{"formula": "orthorhombic MnFe3N4", "sg": "Amm2, #38", "xc": "MACE-MPA-0 (machine-learned potential)", "total-energy difference E − E(ordered I-42m) [meV/atom]": -13.57}
{"formula": "trigonal MgO", "sg": "P3m1, #156", "measured": "MgO (NaCl type, Fm-3m): band gap = 8.0 eV", "xc": "HSE", "computed smallest direct gap [eV]": 5.259, "median optical transition energy E_med [eV]": 11.34}